Q: What does HSE06 on r²SCAN geometries give for an In atom (bonded to 5 O at 2.07 to 2.18 Å) in amorphous indium-zinc oxide (1:1 In:Zn) (defect-free, quenched sample 3) (remark: such values missed their lab check, which had only other elements; a learned potential made the glass)?
A: The nuclear quadrupole interaction constant C_Q(¹¹⁵In) is 294 MHz.

Task: estimate the r²SCAN on HSE06 geometries result for an O monovacancy next to an O monovacancy in monoclinic zirconium dioxide (charge +1, spin 1/2, on the O site with 4 Zr at a mean 2.21 Å and the O site with 3 Zr at a mean 2.09 Å, about C1 symmetry, nucleus: Zr with 5 O at 2.03 to 2.23 Å, 3.47 Å from the atom with the most spin).
Answer: net unpaired spin inside the atomic Voronoi polyhedron 0.205 electrons

Q: What does PBEsol + Boltzmann transport with a constant mean free path give for TaPt3 (P21/m) (r2SCAN structure, axes a < b < c) (remark: the same calculation in r2SCAN missed its lab check; a component's sign depends on the scattering that is assumed; so anisotropic that a polycrystal's value can lie far from the mean)?
A: The ordinary ⟨RH⟩ (295 K, B → 0, orientation average) is -5.88 ×10⁻¹⁰ m³/C.

Task: estimate the r2SCAN meta-GGA result for Fe-doped, O-deficient tetragonal HfO2 (P42/nmc) with Fe on 12.5% of cation sites and compensating vacancies on 3.12% of O sites (stress-free, one quasi-random Hf28Fe4O62 cell) (remark: not checked against measurements; the tetragonal cell is distorted, and is tetragonal only on average).
Answer: shortest edge length of the pseudo-cubic unit cell 5.050 angstrom, bpc (apc ≤ bpc ≤ cpc) 5.086 angstrom and longest pseudocubic lattice constant 5.127 angstrom

Q: What does CCSD(T)//ωB97X-D3(BJ) give for the gas-phase dissociative ionization e⁻ + ReO2(NH2) → ReO2 + NH2⁺ + 2 e⁻ (remark: not checked against measurements; some of this molecule's thresholds have a large triples correction)?
A: The thermochemical reaction threshold ΔE(0 K) is 15.80 eV.

Task: estimate the RPBE//rev-vdW-DF2 result for the loss of one H atom from adsorbed CH3NHCHCH2 to the Ni(111) surface, leaving CH3NHCCH2* and H* (remark: not checked against measurements).
Answer: reaction energy for separately adsorbed reactants and products 0.13 eV

Task: estimate the LC-ωPBE result for a C dangling bond (three Si back bonds) near the interface of SiO2 with the polar faces of 4H-SiC (0.8 Å into the 4H-SiC from interface 2, the C face, (000-1), of 4H-SiC against SiO2, total charge 0, reaction: C• + H2 → C-H + H) (remark: one path at one site in one model; the products have a lower arrangement; the same calculation in HSE06 missed its lab check).
Answer: energy of the transition state relative to the final state 0.34 eV and reaction energy -0.23 eV

Task: estimate the CCSD(T)//ωB97X-D3(BJ) result for the gas-phase dissociation SiH3Ph → SiH2Ph + H (remark: not checked against measurements).
Answer: bond cleavage energy at 0 K 3.84 eV